When the Hf$_{5}$In$_{3}$(110) surface [P4/mmm] (film thickness 4.3 Å) is calculated with PBEsol, the work function is 4.15 eV.

We ran LDA on the CsCrTe$_{2}$(11$\bar{2}$0) surface [R$\bar{3}$m] (film thickness 8.3 Å) and found that its work function is 3.37 eV.

When the CsCrSe$_{2}$(11$\bar{2}$0) surface [R$\bar{3}$m] (film thickness 5.8 Å) is calculated with HSE06, the work function is 3.45 eV.

We ran HSE06 on the (110) surface of Hf5RuRh4 [P4/mmm] (9.3 Å film) and found that its work function is 4.11 eV.

We ran r2SCAN on the MgPtPd$_{4}$(010) surface [Cmmm] (film thickness 5.8 Å) and found that its work function is 5.00 eV.

We ran r2SCAN on the Pd$_{7}$Ni$_{5}$(100) surface [C2/m] (film thickness 10.9 Å) and found that its work function is 4.84 eV.

We ran SOGGA on the CaAuAl(10$\bar{1}$0) surface [P$\bar{6}$2m] (film thickness 18.5 Å) and found that its work function is 2.70 eV.

When the (010) surface of Y2Fe2CSn2 [C2/m] (8.1 Å film) is calculated with HSE06 (remark: doubtful), the work function is 4.12 eV.